The reaction Hf-O + HCl → Hf-Cl + H-O of one molecule with one Hf-O bond in amorphous HfSiO4 (at one 2.16 Å bond picked as typical, with the attacked Hf bonded to 7 O, and the leaving O to 1 Si and 2 Hf at angles of 91° and 137° to the bond) was studied in transition-state theory on r2SCAN+rVV10 (remark: not checked against measurements; a learned potential made the glass; rough, as the saddle's unstable mode wasn't resolved; the attacked bond doesn't fully break; no tunnelling or back reaction), where its common logarithm of the preexponential factor A in s⁻¹ (T = 25 °C, zero-point contribution included) equals 12.7, its common logarithm of the preexponential factor A in s⁻¹ (T = 400 °C, zero-point contribution included) equals 12.3 and its common logarithm of the preexponential factor A in s⁻¹ (T = 900 °C, zero-point contribution included) equals 12.2.
Within transition-state theory on r2SCAN+rVV10, the reaction Si-N + CH3OH → Si-OCH3 + H-N of one molecule with one Si-N bond in amorphous SiN:H containing 20 at.% hydrogen (modeled as Si44N62H26) (one representative 1.74 Å bond, attacked Si coordinated by 1 H and 3 N, leaving N by 3 Si at 111° and 126° to that bond) (remark: not checked against measurements; the glass is a bond-switching model; the attacked bond doesn't fully break; no tunnelling or back reaction) is found to have a common logarithm of the preexponential factor A in s⁻¹ (T = 900 °C, zero-point contribution included) of 13.4.
Within transition-state theory on r2SCAN+rVV10, the reaction Si-O + H2O → Si-OH + H-O of one molecule with one Si-O bond in SiO2 glass (one site picked for a low-lying product, d(Si–O) = 1.65 Å, ∠Si–O–Si = 157°, attacked Si bound to 4 O, leaving O to 2 Si) (remark: not checked against measurements; a learned potential made the glass; no tunnelling or back reaction) is found to have a common logarithm of the preexponential factor A in s⁻¹ (T = 25 °C, zero-point contribution included) of 14.4, a log10(k/s⁻¹) at 400 °C, with the molecule already next to the bond of 10.2, a base-10 logarithm of the per-bond reaction rate in s⁻¹ under equilibrium with the gas phase (p = 1 bar, T = 400 °C) of 2.1, a common logarithm of the preexponential factor A in s⁻¹ (T = 400 °C, zero-point contribution included) of 13.6, a log10(k/s⁻¹) at 900 °C, with the molecule already next to the bond of 11.4 and a base-10 logarithm of the per-bond reaction rate in s⁻¹ under equilibrium with the gas phase (p = 1 bar, T = 900 °C) of 3.4.
The reaction Si-N + NH3 → Si-NH2 + H-N of one molecule with one Si-N bond in SiOCN (amorphous, 11 at% H, model formula Si40O40N18C10H14) (at one 1.75 Å bond picked for a low transition state and for a low product, with the attacked Si bonded to 2 O and 2 N, and the leaving N to 3 Si at angles of 125° and 126° to the bond) was studied in transition-state theory on r2SCAN+rVV10 (remark: not checked against measurements; the glass is a bond-switching model; no tunnelling or back reaction), where its common logarithm of the preexponential factor A in s⁻¹ (T = 900 °C, zero-point contribution included) equals 10.5.
Within transition-state theory on r2SCAN+rVV10, the reaction Si-CH3 + NH3 → Si-NH2 + CH4 of one molecule with one Si-CH3 bond in low-k organosilicate glass (SiCOH) with a 2:3 CH3:Si ratio (Si27C18O45H54 supercell) (at a typical Si–C linkage of 1.83 Å, target Si bonded to 3 O and 1 C, leaving C to 3 H and 1 Si, with Si–C–X angles of 108°, 111° and 113°) (remark: not checked against measurements; the glass is a bond-switching model; no tunnelling or back reaction) is found to have a common logarithm of the preexponential factor A in s⁻¹ (T = 900 °C, zero-point contribution included) of 12.6.
The reaction Si-C + H2 → Si-H + H-C of one molecule with one Si-C bond in amorphous SiC:H dielectric whose H atomic fraction is 42% (represented by Si40C44H60) (at one 1.97 Å bond picked for a low transition state, with the attacked Si bonded to 3 C and 1 Si, and the leaving C to 2 H and 2 Si at angles of 103°, 110° and 130° to the bond) was studied in transition-state theory on r2SCAN+rVV10 (remark: not checked against measurements; the glass is a bond-switching model; other bonds change too; no tunnelling or back reaction), where its common logarithm of the preexponential factor A in s⁻¹ (T = 900 °C, zero-point contribution included) equals 12.6.
Within transition-state theory on r2SCAN+rVV10, the reaction Si-O + HCl → Si-Cl + H-O of one molecule with one Si-O bond in 7 at.% F-doped silica glass (SiOF) modeled as Si36F8O68 (attack at the Si of one SiO3F1 unit, 1.6 Å bond taken as typical, leaving O shared by 2 Si with a bridging angle of 136°) (remark: not checked against measurements; the glass is a bond-switching model; the highest of 2 saddles; no tunnelling or back reaction) is found to have a common logarithm of the preexponential factor A in s⁻¹ (T = 25 °C, zero-point contribution included) of 12.6, a log10(k/s⁻¹) at 400 °C, with the molecule already next to the bond of 6.7, a base-10 logarithm of the per-bond reaction rate in s⁻¹ under equilibrium with the gas phase (p = 1 bar, T = 400 °C) of -7.6, a common logarithm of the preexponential factor A in s⁻¹ (T = 400 °C, zero-point contribution included) of 12.6, a log10(k/s⁻¹) at 900 °C, with the molecule already next to the bond of 9.2 and a base-10 logarithm of the per-bond reaction rate in s⁻¹ under equilibrium with the gas phase (p = 1 bar, T = 900 °C) of -2.2.
The reaction Si-N + NH3 → Si-NH2 + H-N of one molecule with one Si-N bond in Si2N2O glass (one bond selected for low E_TS, r = 1.79 Å, CN(attacked Si) = 4 N, CN(leaving N) = 3 Si, θ(Si–N–Si) = 93° and 156° relative to the bond) was studied in transition-state theory on r2SCAN+rVV10 (remark: not checked against measurements; a learned potential made the glass; no tunnelling or back reaction), where its common logarithm of the preexponential factor A in s⁻¹ (T = 25 °C, zero-point contribution included) equals 14.6, its log10(k/s⁻¹) at 400 °C, with the molecule already next to the bond equals 10.1, its base-10 logarithm of the per-bond reaction rate in s⁻¹ under equilibrium with the gas phase (p = 1 bar, T = 400 °C) equals 4.1, its common logarithm of the preexponential factor A in s⁻¹ (T = 400 °C, zero-point contribution included) equals 13.5, its log10(k/s⁻¹) at 900 °C, with the molecule already next to the bond equals 11.3 and its base-10 logarithm of the per-bond reaction rate in s⁻¹ under equilibrium with the gas phase (p = 1 bar, T = 900 °C) equals 4.5.
The reaction Si-CH3 + HF → Si-F + CH4 of one molecule with one Si-CH3 bond in hydrogenated amorphous silicon carbonitride (SiCN:H) with 39% H (modelled as Si36N22C28H54) (at one 1.85 Å bond picked for a low product, with the attacked Si bonded to 2 N and 2 C, and the leaving C to 3 H and 1 Si at angles of 108°, 110° and 114° to the bond) was studied in transition-state theory on r2SCAN+rVV10 (remark: not checked against measurements; the glass is a bond-switching model; the highest of 2 saddles; no tunnelling or back reaction), where its common logarithm of the preexponential factor A in s⁻¹ (T = 900 °C, zero-point contribution included) equals 12.6.
The reaction Si-O + H2O → Si-OH + H-O of one molecule with one Si-O bond in hybrid organosilica glass (SiCOH) with CH2 substituted for one in four bridging oxygens (simulation cell Si32C16O48H32) (attack at the Si of one SiO2C2 unit, 1.64 Å bond taken as typical, leaving O shared by 2 Si with a bridging angle of 131°) was studied in transition-state theory on r2SCAN+rVV10 (remark: not checked against measurements; the glass is a bond-switching model; the highest of 2 saddles; rough, as the saddle's unstable mode wasn't resolved; no tunnelling or back reaction), where its common logarithm of the preexponential factor A in s⁻¹ (T = 25 °C, zero-point contribution included) equals 12.5, its log10(k/s⁻¹) at 400 °C, with the molecule already next to the bond equals -2.4, its base-10 logarithm of the per-bond reaction rate in s⁻¹ under equilibrium with the gas phase (p = 1 bar, T = 400 °C) equals -5.7, its common logarithm of the preexponential factor A in s⁻¹ (T = 400 °C, zero-point contribution included) equals 12.2, its log10(k/s⁻¹) at 900 °C, with the molecule already next to the bond equals 3.8 and its base-10 logarithm of the per-bond reaction rate in s⁻¹ under equilibrium with the gas phase (p = 1 bar, T = 900 °C) equals -0.9.
The reaction Si-CH3 + HCl → Si-Cl + CH4 of one molecule with one Si-CH3 bond in OSG network (SiCOH) of composition Si22C22O33H66 with as many CH3 groups as silicon atoms (at a typical Si–C linkage of 1.84 Å, target Si bonded to 3 O and 1 C, leaving C to 3 H and 1 Si, with Si–C–X angles of 109°, 112° and 112°) was studied in transition-state theory on r2SCAN+rVV10 (remark: not checked against measurements; the glass is a bond-switching model; no tunnelling or back reaction), where its common logarithm of the preexponential factor A in s⁻¹ (T = 25 °C, zero-point contribution included) equals 12.1, its log10(k/s⁻¹) at 400 °C, with the molecule already next to the bond equals -3.4, its base-10 logarithm of the per-bond reaction rate in s⁻¹ under equilibrium with the gas phase (p = 1 bar, T = 400 °C) equals -6.8, its common logarithm of the preexponential factor A in s⁻¹ (T = 400 °C, zero-point contribution included) equals 12.2, its log10(k/s⁻¹) at 900 °C, with the molecule already next to the bond equals 3.3 and its base-10 logarithm of the per-bond reaction rate in s⁻¹ under equilibrium with the gas phase (p = 1 bar, T = 900 °C) equals -1.4.
Within transition-state theory on r2SCAN+rVV10, the reaction Si-N + HF → Si-F + H-N of one molecule with one Si-N bond in Si-rich a-SiN:H with 13 at.% H (Si52N56H16 model) (one bond picked for low E_TS, r = 1.78 Å, attacked Si coordination: 3 N + 1 Si, leaving N coordination: 3 Si at 103°/113° to the bond) (remark: not checked against measurements; the glass is a bond-switching model; the attacked bond doesn't fully break; no tunnelling or back reaction) is found to have a common logarithm of the preexponential factor A in s⁻¹ (T = 25 °C, zero-point contribution included) of 13.5, a log10(k/s⁻¹) at 400 °C, with the molecule already next to the bond of 10.6, a base-10 logarithm of the per-bond reaction rate in s⁻¹ under equilibrium with the gas phase (p = 1 bar, T = 400 °C) of 7.9, a common logarithm of the preexponential factor A in s⁻¹ (T = 400 °C, zero-point contribution included) of 12.7, a log10(k/s⁻¹) at 900 °C, with the molecule already next to the bond of 11.3 and a base-10 logarithm of the per-bond reaction rate in s⁻¹ under equilibrium with the gas phase (p = 1 bar, T = 900 °C) of 7.0.
The reaction Si-O + HF → Si-F + H-O of one molecule with one Si-O bond in Zn2SiO4 glass (local environment of one typical 1.63 Å bond: 4 O around the attacked Si, 1 Si and 2 Zn around the leaving O, whose remaining bonds make 122° and 129° with that bond) was studied in transition-state theory on r2SCAN+rVV10 (remark: not checked against measurements; a learned potential made the glass; other bonds change too; the molecule is no longer intact at the start; rough, as the saddle's unstable mode wasn't resolved; a higher saddle may lie on the way; no tunnelling or back reaction), where its common logarithm of the preexponential factor A in s⁻¹ (T = 25 °C, zero-point contribution included) equals 12.7, its common logarithm of the preexponential factor A in s⁻¹ (T = 400 °C, zero-point contribution included) equals 12.7 and its common logarithm of the preexponential factor A in s⁻¹ (T = 900 °C, zero-point contribution included) equals 12.8.
The reaction Si-O + H2 → Si-H + H-O of one molecule with one Si-O bond in organosilicate glass (SiCOH) with one methyl group to three Si (modelled as Si30C10O55H30) (at one 1.61 Å bond picked as typical, with the attacked Si bonded to 4 O, and the leaving O to 2 Si at an angle of 132° to the bond) was studied in transition-state theory on r2SCAN+rVV10 (remark: not checked against measurements; the glass is a bond-switching model; no tunnelling or back reaction), where its common logarithm of the preexponential factor A in s⁻¹ (T = 900 °C, zero-point contribution included) equals 9.5.
Within transition-state theory on r2SCAN+rVV10, the reaction P-O + H2O → P-OH + H-O of one molecule with one P-O bond in phosphorus-doped oxide (PSG) with 1 P per 8 Si (Si32P4O74 cell) (at one 1.58 Å bond picked for a low transition state and for a low product, with the attacked P bonded to 4 O, and the leaving O to 1 P and 1 Si at an angle of 147° to the bond) (remark: not checked against measurements; the glass is a bond-switching model; the highest of 2 saddles; the H passes by way of another atom; a higher saddle may lie on the way; no tunnelling or back reaction) is found to have a common logarithm of the preexponential factor A in s⁻¹ (T = 900 °C, zero-point contribution included) of 12.8.
Within transition-state theory on r2SCAN+rVV10, the reaction Hf-N + H2O → Hf-OH + H-N of one molecule with one Hf-N bond in Hf2Si2O5N2 glass (a 2.12 Å bond chosen as representative, with 3 O and 2 N on the attacked Hf and 1 Si and 2 Hf on the leaving N, whose other bonds make 99° and 135° with it) (remark: not checked against measurements; a learned potential made the glass; the attacked bond doesn't fully break; no tunnelling or back reaction) is found to have a common logarithm of the preexponential factor A in s⁻¹ (T = 25 °C, zero-point contribution included) of 15.0, a common logarithm of the preexponential factor A in s⁻¹ (T = 400 °C, zero-point contribution included) of 14.1 and a common logarithm of the preexponential factor A in s⁻¹ (T = 900 °C, zero-point contribution included) of 13.9.
The reaction Si-O + HCl → Si-Cl + H-O of one molecule with one Si-O bond in amorphous SiOC (9 at.% C, no H, modeled as Si42C10O64) (attack at the Si of one SiO3C1 unit, 1.66 Å bond taken as typical, leaving O shared by 2 Si with a bridging angle of 129°) was studied in transition-state theory on r2SCAN+rVV10 (remark: not checked against measurements; the glass is a bond-switching model; no tunnelling or back reaction), where its common logarithm of the preexponential factor A in s⁻¹ (T = 900 °C, zero-point contribution included) equals 11.2.
Within transition-state theory on r2SCAN+rVV10, the reaction Si-O + H2O → Si-OH + H-O of one molecule with one Si-O bond in amorphous Al2SiO5 (at one 1.61 Å bond picked as typical, with the attacked Si bonded to 4 O, and the leaving O to 2 Si at an angle of 144° to the bond) (remark: not checked against measurements; a learned potential made the glass; other bonds change too; the highest of 2 saddles; includes the molecule's move from another atom, where it may react more easily; a higher saddle may lie on the way; no tunnelling or back reaction) is found to have a common logarithm of the preexponential factor A in s⁻¹ (T = 25 °C, zero-point contribution included) of 14.9, a common logarithm of the preexponential factor A in s⁻¹ (T = 400 °C, zero-point contribution included) of 13.9 and a common logarithm of the preexponential factor A in s⁻¹ (T = 900 °C, zero-point contribution included) of 13.6.
The reaction B-O + HCl → B-Cl + H-O of one molecule with one B-O bond in borophosphosilicate glass with three B and two P to 14 Si (modelled as Si28B6P4O75) (at one 1.35 Å bond picked for a low product, with the attacked B bonded to 3 O, and the leaving O to 1 B and 1 Si at an angle of 134° to the bond) was studied in transition-state theory on r2SCAN+rVV10 (remark: not checked against measurements; the glass is a bond-switching model; the attacked bond doesn't fully break; no tunnelling or back reaction), where its common logarithm of the preexponential factor A in s⁻¹ (T = 900 °C, zero-point contribution included) equals 12.6.
Within transition-state theory on r2SCAN+rVV10, the reaction B-O + H2O → B-OH + H-O of one molecule with one B-O bond in borosilicate glass with four B to 15 Si (modelled as Si30B8O72) (at one 1.37 Å bond picked for a low transition state, with the attacked B bonded to 3 O, and the leaving O to 1 B and 1 Si at an angle of 124° to the bond) (remark: not checked against measurements; the glass is a bond-switching model; no tunnelling or back reaction) is found to have a common logarithm of the preexponential factor A in s⁻¹ (T = 900 °C, zero-point contribution included) of 13.5.
The reaction Si-O + NH3 → Si-NH2 + H-O of one molecule with one Si-O bond in Si4O5N2 glass (at one Si–O–Si linkage of 91°, 1.65 Å breaking bond selected for a low-energy saddle point, target Si bonded to 2 O and 2 N, leaving O to 2 Si) was studied in transition-state theory on r2SCAN+rVV10 (remark: not checked against measurements; a learned potential made the glass; no tunnelling or back reaction), where its common logarithm of the preexponential factor A in s⁻¹ (T = 25 °C, zero-point contribution included) equals 15.2, its log10(k/s⁻¹) at 400 °C, with the molecule already next to the bond equals 9.6, its base-10 logarithm of the per-bond reaction rate in s⁻¹ under equilibrium with the gas phase (p = 1 bar, T = 400 °C) equals 2.7, its common logarithm of the preexponential factor A in s⁻¹ (T = 400 °C, zero-point contribution included) equals 14.0, its log10(k/s⁻¹) at 900 °C, with the molecule already next to the bond equals 11.2 and its base-10 logarithm of the per-bond reaction rate in s⁻¹ under equilibrium with the gas phase (p = 1 bar, T = 900 °C) equals 3.6.
The reaction Si-C + NH3 → Si-NH2 + H-C of one molecule with one Si-C bond in SiBCN (amorphous, 8 at% H, model formula Si28B24N54C8H10) (at a typical Si–C linkage of 1.82 Å, target Si bonded to 3 N and 1 C, leaving C to 2 B and 2 Si, with Si–C–X angles of 104°, 111° and 119°) was studied in transition-state theory on r2SCAN+rVV10 (remark: not checked against measurements; the glass is a bond-switching model; other bonds change too; no tunnelling or back reaction), where its common logarithm of the preexponential factor A in s⁻¹ (T = 25 °C, zero-point contribution included) equals 15.9, its common logarithm of the preexponential factor A in s⁻¹ (T = 400 °C, zero-point contribution included) equals 14.5 and its common logarithm of the preexponential factor A in s⁻¹ (T = 900 °C, zero-point contribution included) equals 14.1.
The reaction B-N + HF → B-F + H-N of one molecule with one B-N bond in amorphous BN with sp² bonding (one bond selected for low E_TS, r = 1.48 Å, CN(attacked B) = 3 N, CN(leaving N) = 3 B, θ(B–N–B) = 102° and 143° relative to the bond) was studied in transition-state theory on r2SCAN+rVV10 (remark: not checked against measurements; the glass is a bond-switching model; the highest of 2 saddles; the H passes by way of another atom; no tunnelling or back reaction), where its common logarithm of the preexponential factor A in s⁻¹ (T = 25 °C, zero-point contribution included) equals 12.5, its log10(k/s⁻¹) at 400 °C, with the molecule already next to the bond equals 11.8, its base-10 logarithm of the per-bond reaction rate in s⁻¹ under equilibrium with the gas phase (p = 1 bar, T = 400 °C) equals 9.0, its common logarithm of the preexponential factor A in s⁻¹ (T = 400 °C, zero-point contribution included) equals 12.2, its log10(k/s⁻¹) at 900 °C, with the molecule already next to the bond equals 11.8 and its base-10 logarithm of the per-bond reaction rate in s⁻¹ under equilibrium with the gas phase (p = 1 bar, T = 900 °C) equals 7.5.
The reaction Si-Si + H2 → Si-H + H-Si of one molecule with one Si-Si bond in a-Si:H with 10 at.% H (H12Si108 model) (representative site, bond length 2.44 Å, first shell of attacked Si: 4 Si, first shell of leaving Si: 4 Si at 99°, 107°, 132° to the bond) was studied in transition-state theory on r2SCAN+rVV10 (remark: not checked against measurements; a learned potential made the glass; other bonds change too; the highest of 4 saddles; rough, as the saddle's unstable mode wasn't resolved; no tunnelling or back reaction), where its common logarithm of the preexponential factor A in s⁻¹ (T = 25 °C, zero-point contribution included) equals 13.5, its log10(k/s⁻¹) at 400 °C, with the molecule already next to the bond equals -3.2, its common logarithm of the preexponential factor A in s⁻¹ (T = 400 °C, zero-point contribution included) equals 12.7, its log10(k/s⁻¹) at 900 °C, with the molecule already next to the bond equals 3.3 and its common logarithm of the preexponential factor A in s⁻¹ (T = 900 °C, zero-point contribution included) equals 12.4.